We ran r²SCAN+rVV10 on the etch step *TiBr2 + *Br → TiBr3(g) (the Ti is an adatom, and takes Br from the terrace) on Ti(0001) with 3.4 Br per nm² on its terrace (1.19 nm² cell) (remark: r2SCAN+rVV10's magnetism here may be an artefact) and found that its Ti-Br separation at the saddle point (bond formed in the reaction) is 3.03 Å, its Ti–Br distance at the saddle point, shorter of two bonds broken by the reaction is 2.92 Å, its Ti–Br distance at the saddle point, longer of two bonds broken by the reaction is 4.31 Å and its lower bound on ν‡, the imaginary frequency at the saddle point is 49 1/cm.